Simulation summary

Q: What does revPBE give for tetragonal Co2Ir (No. 140) (remark: doubtful: it includes the strain energy of another functional's geometry)?
A: The formation energy per atom is 0.37 eV per atom.

Q: What does DFT (PBE) give for orthorhombic Ga3InPAs3 (No. 25) (under uniaxial strain of +3% in the [010] direction)?
A: The V/N is 24.8 Å³ per atom.

Task: estimate the DFT (PBEsol) result for monoclinic Al3GaO6 (No. 8) (under uniaxial strain of +0.8% in the [001] direction).
Answer: harmonic average of the effective mass of holes over crystal directions 3.304 m₀, ΔE vs. the undeformed cell 0.469 meV per atom and σ_uniaxial (tensile > 0) 2.089 GPa

Task: estimate the rev-vdW-DF2 result for As4NI (P3m1).
Answer: D_calc 5.704 g/cm3, average nearest-neighbor distance ⟨d_NN⟩ 2.506 angstrom, a 3.519 angstrom, unit cell dimension c 23.93 angstrom and d_avg (As site to first-shell neighbours) 2.512 angstrom